Calculations on NiSe6I2 [P-1] with r²SCAN+rVV10 yield a crystal density of 5.23 g/cc, an energy relative to competing phases of 47 meV per atom and a cohesive energy of 2.74 eV per atom.

With r²SCAN+rVV10, we obtain for Zr2CCl2 [R-3m] a volume per atom of 18.1 Å³ per atom.

With r²SCAN+U, we obtain for K2Co3O5 [Pmmn] (remark: the magnetic order is undecided) a net magnetization of 0.00 μB/atom.

Calculations on BiTh3N3 [P63mc] with GGA-PBE yield a theoretical VBM–CBM gap of 0.00 eV.

Calculations on SrAs [P-62m] with r²SCAN+rVV10 yield a heat of formation of -1.30 eV per atom.

With GGA-PBE, we obtain for Y2MgAs2 [P4/mbm] a net magnetization of 0.00 μB/atom.

With r²SCAN+U, we obtain for NiScO3 [R3] a volume per atom of 10.2 Å³ per atom.

With r²SCAN, we obtain for Sr2Mn2ZnAs2O2 [I4/mmm] a volume per atom of 17.7 Å³ per atom.